## Cu₄Sb₂Sr (R3̄m)
r²SCAN results
interband ε_2 at 0.5 eV: 9.6
interband ε_2 at 0.75 eV: 11
interband ε_2 at 1 eV: 7.7
interband ε_2 at 1.25 eV: 7.0
interband ε_2 at 1.5 eV: 11
interband ε_2 at 2 eV: 17

## GaNiSr₂Zn₆ (R3̄m)
r²SCAN results
3d-projected electron count per Ni site in the occupied bands: 9.1
mean energy of the filled nickel 3d states measured from the Fermi level: -1.90 eV
3d-projected electron count per Zn site in the occupied bands: 10
mean energy of the filled zinc 3d states measured from the Fermi level: -7.51 eV
4s-projected electron count per Ga site in the occupied bands: 1.6
mean energy of the filled gallium 4s states measured from the Fermi level: -6.64 eV

## Hf4ZnC3 (P63/mmc)
r²SCAN results
interband ε_2 at 0.5 eV: 33
interband ε_2 at 0.75 eV: 39
interband ε_2 at 1 eV: 40
interband ε_2 at 1.25 eV: 26
interband ε_2 at 1.5 eV: 21
interband ε_2 at 2 eV: 10

## C₂₀H₁₂CuN₂O₄ (P2₁/c)
HSE results
calculated band gap: 3.50 eV

## C11H14N2O5 (P-1)
r²SCAN+rVV10 results
calculated band gap: 2.53 eV

## As₃NaO₁₂Sn₂ (R3̄c)
r²SCAN results
B/G: 2.16
longitudinal speed of sound: 6.19 km/s
v_t: 3.31 km/s
average speed of sound: 3.70 km/s
Debye temp.: 448 K
minimum lattice thermal conductivity κ_min: 1.2 W/(m K)

## SrPd2As2 (I4/mmm)
r²SCAN results
interband ε_2 at 0.5 eV: 31
interband ε_2 at 0.75 eV: 17
interband ε_2 at 1 eV: 12
interband ε_2 at 1.25 eV: 8.7
interband ε_2 at 1.5 eV: 11
interband ε_2 at 2 eV: 12

## As₂LaNi₂Sr (P3̄m1)
r²SCAN results
remark: metallic, and in good metals electrons carry most of the heat
B/G: 2.00
longitudinal speed of sound: 4.70 km/s
v_t: 2.57 km/s
average speed of sound: 2.87 km/s
Debye temp.: 310 K
minimum lattice thermal conductivity κ_min: 0.72 W/(m K)